First-principles data

Q: What does PBEsol give for Co2 Ge1 Ni2 Si3 [Amm2]?
A: The average distance between Co and its 6 nearest neighbours is 2.359 Å.